{"formula": "H|Ge1Si1|H at −0.5% strain with 6×10¹² holes per cm²", "xc": "VASP (PBE, rigid bands)", "Stark shift ΔE_g [meV]": 64}